Calculated properties

the Ni_n cluster (n = 6) adsorbed on a 1T-phase PtSe<sub>2</sub> monolayer (lowest-lying isomer found, unreacted with the support) was studied in HSE06+D3(BJ)//r²SCAN+rVV10 (remark: the same calculation in r2SCAN+rVV10 missed its lab check; a larger cell may hold a lower, longer shape; rests on an intact structure that is metastable against reacting with the surface; the program warned about an electronic state), where its island binding energy per atom with respect to well-separated adatoms (> 0 if bound) equals 0.76 eV, its binding energy per atom relative to free atoms (positive = bound) equals 2.39 eV and its energy required to break up into separate 4- and 2-atom clusters on the surface equals 1.64 eV.
Within PBE0-D3(BJ)//ωB97X-D3(BJ), the gas-phase silylation InF3 + SiH2Cl2 → In(SiHCl2)F2 + HF (remark: not checked against measurements) is found to have an activation enthalpy at 298 K relative to the separated reactants on the singlet surface of 71.3 kJ mol⁻¹.
Within HSE06 ΔSCF on r²SCAN+rVV10 geometries, a Ga atom (bonded to 2 C, and to N of the surface) of intact adsorbed GaEt3 on pristine β-Si<sub>3</sub>N<sub>4</sub>(0001) (surface coverage 0.67 nm⁻²) (remark: its lab check passed, but had no case like this; the surface is metastable, as it has a lower form; partly dissociated, with a bond stretched by over 18%; its calibration, in a metal, may not carry over; at best metastable, as a reacted form is lower) is found to have a Ga 2p3/2 core ionization energy (relative to the vacuum level of the surface with no adsorbate, calibrated using one experimental peak) of 1123.34 eV.
A Cl atom (in Cl3Hf; bonded to Hf; accepting an H bond from O; one of 2 alike) of reacted HfCl4 (split into Cl3Hf (on In and O) and Cl (on In)) on OH-terminated bixbyite In<sub>2</sub>O<sub>3</sub>(111) with a bridging OH density of 3.4 nm⁻² (surface coverage 0.56 nm⁻²) was studied in r²SCAN+rVV10 (remark: other products may be lower), where its interatomic distance between bonded Cl and Hf atoms equals 2.40 Å, its H···A distance as acceptor A in O–H···A equals 2.43 Å and its height along the surface normal, measured from the adsorbate-free slab's topmost heavy atom equals 2.0 Å.
antipolar o-ZrO<sub>2</sub> (Pbca) with Ce substituted at 12.5% of the cation sites (epitaxially strained to the (001) plane of the polar phase at -2% biaxial strain, in its own lowest-energy orientation, single Zr<sub>28</sub>Ce<sub>4</sub>O<sub>64</sub> SQS) was studied in HSE06 on r²SCAN+rVV10 geometries (remark: not checked against measurements), where its relative energy (polar Pca2_1 film = 0) equals -22.6 meV per formula unit.
solid Cr(C6H9)(C5H5)(CO)2 (C6H9 has SMILES C1=CCCC[CH-]1) (P21/c molecular crystal with 4 formula units in the primitive unit cell) was studied in rev-vdW-DF2, where its density ρ equals 1.561 g/cm3, its unique-axis cell parameter equals 7.269 Å and its lowest non-acoustic phonon frequency at the Gamma point equals 33 cm^-1.
Within DD-PBE0 on HSE06 geometries, aluminum at the hafnium position next to yttrium at the hafnium position in monoclinic hafnium oxide (charge -1, spin 1/2, about C1 symmetry, nucleus: Hf with 7 O at 2.07 to 2.21 Å, 3.17 Å from the atom with the most spin) (remark: this charge is never the stable one) is found to have an atomic spin population (Voronoi partitioning) of -0.005 electrons.
CH<sub>3</sub>CH(CH<sub>2</sub>)CH<sub>3</sub> ligand loss, Al(CH<sub>3</sub>CH(CH<sub>2</sub>)CH<sub>3</sub>)2(C5H4Et)(ads) → Al(CH<sub>3</sub>CH(CH<sub>2</sub>)CH<sub>3</sub>)(C5H4Et)(ads) + CH<sub>3</sub>CH(CH<sub>2</sub>)CH<sub>3</sub>(ads), on the Al-terminated Ni<sub>2</sub>Al<sub>3</sub>(10-11) surface was studied in optB88-vdW//rev-vdW-DF2 (remark: the same calculation in rev-vdW-DF2 missed its lab check; an adsorbate's ring lies on the surface, and has nearly left its metal; the barrier may be too low, as DFT didn't follow the whole path), where its E<sub>a</sub> from the adsorbed reactant equals 0.67 eV.
Within G0W0@ωB97X-D3(BJ)//ωB97X-D3(BJ), gaseous GeEtCl3 (name: trichloro(ethyl)germane) is found to have a binding energy of the occupied level numbered 7 from the HOMO, degenerate sets counted once of 14.2 eV, a binding energy of the occupied level numbered 8 from the HOMO, degenerate sets counted once of 14.4 eV, a binding energy of the occupied level numbered 9 from the HOMO, degenerate sets counted once of 15.5 eV, a binding energy of the occupied level numbered 10 from the HOMO, degenerate sets counted once of 16.4 eV and a binding energy of the occupied level numbered 11 from the HOMO, degenerate sets counted once of 17.9 eV.
Copper at the yttrium position in C-type yttrium oxide (Y sublattice position coordinated by 6 O atoms, mean separation 2.28 Å, total spin magnetization 1 μB (charge state +1), 2 μB (charge state 0), metastable state of the 0 defect) was studied in HISS (remark: the host also self-traps holes; from an extrapolated curve; such barriers missed their lab check, and real ones can be far lower), where its classical activation energy for hole capture at charge 0, from the CC diagram equals 0.00 eV.
Within r²SCAN+rVV10, the reaction Al-N + HCl → Al-Cl + H-N of one molecule with one Al-N bond in amorphous-phase Al<sub>3</sub>O<sub>3</sub>N (at one 1.84 Å bond picked as typical, with the attacked Al bonded to 1 O and 3 N, and the leaving N to 4 Al at angles of 102°, 107° and 118° to the bond, before the molecule comes) (remark: a learned potential made the glass) is found to have a partial charge of the attacked aluminum from Bader analysis of 2.41 e and a q<sub>Bader</sub>(leaving N) of -2.35 e.
Within LAK on r²SCAN geometries, an O atom (bonded to 2 In and 2 Ga; 2.91 Å from the defect) at an O vacancy holding one H (charge -1; as H on metal; the missing O was bonded to 1 In and 2 Ga; nearest metals Ga at 1.7 Å, Ga at 1.9 Å, In at 1.9 Å, In at 3.2 Å and In at 3.3 Å) in amorphous In-Ga-O with In:Ga = 2:1 (remark: such values missed their lab check; a learned potential made the glass; it may ionize in a larger cell; metals trap two of the electrons, and in HSE06 such forms are almost never as stable as charge +1) is found to have an electric quadrupole coupling constant C_Q of the O-17 nucleus of 1.78 MHz.